DFT results

r2SCAN+D3(BJ) predicts that a two-dimensional crystal of Hf2TaS5Te (Cm, monoclinic) (1-layer slab) has a mean nearest-neighbour (NN) spacing of 2.536 angstrom, a thickness between the outermost atoms of 3.446 angstrom, a length of lattice vector a of 3.585 angstrom and a cell length b of 18.68 angstrom. r²SCAN gives the (110) facet of Y5PtAu4 (P4/mmm, tetragonal) (7.5 Å thick film) a mean nearest-neighbour (NN) spacing of 2.975 angstrom, a distance between the top and bottom atomic planes of the slab of 5.099 angstrom and a shortest interatomic distance of 2.804 angstrom. PBEsol gives a (110)-oriented film of Cs2RbScF6 (≈13-Å-thick layer with the outermost F substituted by Br, indices in the ordered crystal's lattice basis) a mean nearest-neighbour (NN) spacing of 2.337 angstrom, a thickness between the outermost atoms of 13.64 angstrom and a first-neighbor distance from a substitutional site to the film's host atoms of 2.583 angstrom. PBEsol gives the (11-20) facet of CoCu3 (P-6m2, hexagonal) (6.2 Å thick film) a mean nearest-neighbour (NN) spacing of 2.399 angstrom, a distance between the top and bottom atomic planes of the slab of 4.913 angstrom and a shortest interatomic distance of 2.249 angstrom. r²SCAN gives the (11-20) facet of HfTaVC2 (R3m, rhombohedral) (6.2 Å thick film) a mean nearest-neighbour (NN) spacing of 2.052 angstrom, a distance between the top and bottom atomic planes of the slab of 4.826 angstrom and a shortest interatomic distance of 1.960 angstrom. r²SCAN gives the (010) facet of Ca2GaSi (Amm2, orthorhombic) (8.8 Å thick film) a mean nearest-neighbour (NN) spacing of 2.763 angstrom, a distance between the top and bottom atomic planes of the slab of 6.615 angstrom and a shortest interatomic distance of 2.444 angstrom. r²SCAN gives the (11-20) facet of La2CoRhO6 (R-3, rhombohedral) (11.2 Å thick film) a mean nearest-neighbour (NN) spacing of 2.044 angstrom, a distance between the top and bottom atomic planes of the slab of 10.48 angstrom and a shortest interatomic distance of 1.827 angstrom. r²SCAN predicts that the (100) surface of Ga5P4Sb (I-4) (13.2 Å film) has a mean nearest-neighbour (NN) spacing of 2.384 angstrom, a distance between the top and bottom atomic planes of the slab of 12.90 angstrom and a shortest interatomic distance of 2.268 angstrom. r²SCAN gives the (001) facet of Zr2O (Pnnm, orthorhombic) (9.6 Å thick film) a mean nearest-neighbour (NN) spacing of 2.213 angstrom, a distance between the top and bottom atomic planes of the slab of 7.767 angstrom and a shortest interatomic distance of 2.143 angstrom. r²SCAN predicts that the (100) facet of CaPtAl (Pnma, orthorhombic) (3.5 Å thick film) has a mean nearest-neighbour (NN) spacing of 2.586 angstrom, a distance between the top and bottom atomic planes of the slab of 2.717 angstrom and a shortest interatomic distance of 2.441 angstrom. PBEsol predicts that a (100)-oriented film of LaAg2Zn2 (≈8-Å-thick layer with the outermost Ag substituted by Au, indices in the ordered crystal's lattice basis) has a mean nearest-neighbour (NN) spacing of 2.665 angstrom, a thickness between the outermost atoms of 6.644 angstrom and a first-neighbor distance from a substitutional site to the film's host atoms of 2.574 angstrom. r²SCAN gives the (100) surface of Sc2AlSi2 (P4/mbm) (19.6 Å film) a mean nearest-neighbour (NN) spacing of 2.549 angstrom, a distance between the top and bottom atomic planes of the slab of 18.47 angstrom and a shortest interatomic distance of 2.343 angstrom. r²SCAN gives the (101) facet of Au2In (I4/mcm, tetragonal) (13.6 Å thick film) a mean nearest-neighbour (NN) spacing of 2.793 angstrom, a distance between the top and bottom atomic planes of the slab of 11.93 angstrom and a shortest interatomic distance of 2.757 angstrom. r²SCAN gives the (10-10) surface of Mg3Y3Ir2Au (P-62m) (12.7 Å film) a mean nearest-neighbour (NN) spacing of 2.739 angstrom, a distance between the top and bottom atomic planes of the slab of 11.49 angstrom and a shortest interatomic distance of 2.601 angstrom. r²SCAN predicts that the (100) surface of Sc2ZnAl2 (P4/mbm) (6.5 Å film) has a mean nearest-neighbour (NN) spacing of 2.686 angstrom, a distance between the top and bottom atomic planes of the slab of 5.350 angstrom and a shortest interatomic distance of 2.549 angstrom. r²SCAN gives the (001) facet of YbNi4P2 (P4_2/mnm, tetragonal) (5.3 Å thick film) a mean nearest-neighbour (NN) spacing of 2.290 angstrom, a distance between the top and bottom atomic planes of the slab of 3.939 angstrom and a shortest interatomic distance of 2.192 angstrom.